Calculated properties

| formula | symmetry | method | remark | formation energy [eV/atom] |
|---|---|---|---|---|
| ordered Hf<sub>0.5</sub>Zr<sub>0.5</sub>Se<sub>0.25</sub>S<sub>0.75</sub>Te | Cm | SevenNet-0 (machine-learned potential) | doubtful: it includes the strain energy of another functional's geometry | -1.1 |